DFT results

## Heusler AlCo2Ti (Fm-3m, no. 225), rhenium-for-aluminum substitution, 1/8 substitution
PBEsol results
density of states within about 0.4 eV of the Fermi level: 0.612 states/eV per atom
spin polarisation near the Fermi level: 36.51 %
net spin moment of the cell: 11.92 μB
largest spin moment on one atom: 0.966 μB

## lanthanum platinum arsenide LaPtAs (P6_3/mmc, no. 194)
PBEsol results
density of states within about 0.4 eV of the Fermi level: 0.348 states/eV per atom

## vanadium cobalt silicide VCo3Si5 (I-4m2, no. 119), platinum-for-cobalt substitution (next to 8 Si), 1/12 substitution
v2-sregTM results
density of states within about 0.4 eV of the Fermi level: 0.321 states/eV per atom

## TaSnPtS6, neutral S vacancy (next to 1 Ta) in a sheet, 27-atom cell
rev-vdW-DF2 results
density of states within about 0.4 eV of the Fermi level: 0.316 states/eV per atom

## La3Au8In3 intermetallic (P-1, no. 2)
v2-sregTM results
density of states within about 0.4 eV of the Fermi level: 0.521 states/eV per atom

## GaAl5 intermetallic (P-3m1, no. 164), indium-for-gallium substitution, 1/4 substitution
MS2 results
density of states within about 0.4 eV of the Fermi level: 0.407 states/eV per atom

## lanthanum tantalum nitride LaTa2N4 (Cmcm, no. 63)
HSE06 results
density of states within about 0.4 eV of the Fermi level: 0.136 states/eV per atom

## TaRuPtPd intermetallic (Pmmm, no. 47), neutral palladium monovacancy, 32-atom host supercell
PBEsol results
density of states within about 0.4 eV of the Fermi level: 0.611 states/eV per atom

## BiY6P2Te3 (P-1, no. 2)
MGGAC results
density of states within about 0.4 eV of the Fermi level: 0.319 states/eV per atom

## ScPt2Sn (P63/mmc)
HSE06 results
density of states within about 0.4 eV of the Fermi level: 0.319 states/eV per atom

## ZrTi2Mo intermetallic (P4/mmm, no. 123)
AM05 results
density of states within about 0.4 eV of the Fermi level: 1.470 states/eV per atom

## alpha-cobalt (P6_3/mmc, no. 194), titanium substitutional, 4.17% Ti-doped
PBEsol results
remark: doubtful
density of states within about 0.4 eV of the Fermi level: 1.034 states/eV per atom
spin polarisation near the Fermi level: -38.91 %
net spin moment of the cell: 33.11 μB
largest spin moment on one atom: 1.597 μB

## corundum-type Ti2O3 (R-3c)
HISS results
density of states within about 0.4 eV of the Fermi level: 0.000 states/eV per atom

## MgAuIn intermetallic (F-43m, no. 216), silver-for-indium substitution, 1/16 substitution
r²SCAN results
density of states within about 0.4 eV of the Fermi level: 0.405 states/eV per atom

## Sc2Co3Cu2Au2 intermetallic (Fmm2, no. 42)
BEEF-vdW results
density of states within about 0.4 eV of the Fermi level: 0.695 states/eV per atom
spin polarisation near the Fermi level: -29.44 %
largest spin moment on one atom: 1.358 μB

## Sn5SiGe6 (P1, no. 1), lead-for-tin substitution (next to 3 Ge and 1 Sn), 1/10 substitution
rev-vdW-DF2 results
density of states within about 0.4 eV of the Fermi level: 0.118 states/eV per atom

## Pt2Al3 intermetallic (P-3m1, no. 164), indium-for-platinum substitution, 5.56% In-doped
r²SCAN results
density of states within about 0.4 eV of the Fermi level: 0.150 states/eV per atom

## niobium vanadium carbide NbVC (P3m1, no. 156), germanium-for-carbon substitution (next to 6 V), 1/12 substitution
optB86b-vdW results
density of states within about 0.4 eV of the Fermi level: 0.683 states/eV per atom

## Co5InRhNi intermetallic (Pm, no. 6)
HSE06 results
density of states within about 0.4 eV of the Fermi level: 0.300 states/eV per atom
spin polarisation near the Fermi level: -21.87 %
largest spin moment on one atom: 2.222 μB

## CaCu3Se3 (R-3)
LDA results
density of states within about 0.4 eV of the Fermi level: 0.607 states/eV per atom

## MnRh5Cu2 (I4/mmm), neutral Mn vacancy, 32-atom cell
r2SCAN+rVV10 results
density of states within about 0.4 eV of the Fermi level: 1.136 states/eV per atom
spin polarisation near the Fermi level: 25.47 %
net spin moment of the cell: 6.585 μB
largest spin moment on one atom: 3.678 μB

## AuAl (P-6m2)
N12 results
density of states within about 0.4 eV of the Fermi level: 0.267 states/eV per atom

## magnesium lanthanum silicide Mg2LaSi2 (P4/mmm, no. 123), neutral silicon monovacancy, 40-atom host supercell
HISS results
density of states within about 0.4 eV of the Fermi level: 0.255 states/eV per atom

## Zr2NiGe2 (C2/m), Co substituting for Ni, 1 in 6
HSE06 results
density of states within about 0.4 eV of the Fermi level: 0.336 states/eV per atom

## Zr2NiAu3Al2 intermetallic (P3m1, no. 156), titanium-for-zirconium substitution (next to 6 Al, 7 Au and 1 Ni), 25% Ti-doped
r²SCAN results
density of states within about 0.4 eV of the Fermi level: 0.496 states/eV per atom

## SrMg2Pd intermetallic (Cmcm, no. 63), calcium-for-strontium substitution, 1/8 substitution
r2SCAN+SOC results
density of states within about 0.4 eV of the Fermi level: 0.523 states/eV per atom

## LaTi2Ir2 (I4/mmm), neutral Ti interstitial, 25-atom cell
BEEF-vdW results
density of states within about 0.4 eV of the Fermi level: 0.850 states/eV per atom

## Ir7Al (Fm-3m)
optPBE-vdW results
density of states within about 0.4 eV of the Fermi level: 0.859 states/eV per atom

## FeCoNi4S8 (I-4m2)
PBEsol results
density of states within about 0.4 eV of the Fermi level: 0.508 states/eV per atom

## Sr2IrGaO6 (C2/m), neutral Sr vacancy, 30-atom cell
PBEsol results
remark: doubtful: two programs disagree under PBEsol
density of states within about 0.4 eV of the Fermi level: 0.403 states/eV per atom
net spin moment of the cell: 2.178 μB
largest spin moment on one atom: 0.914 μB

## TaRh6Pt5 intermetallic (Cmmm, no. 65), neutral rhodium monovacancy (next to 7 Pt, 4 Rh and 1 Ta), 36-atom host supercell
PBEsol results
density of states within about 0.4 eV of the Fermi level: 1.153 states/eV per atom

## Pt11In5 intermetallic (P2/m, no. 10)
r2SCAN+SOC results
density of states within about 0.4 eV of the Fermi level: 0.401 states/eV per atom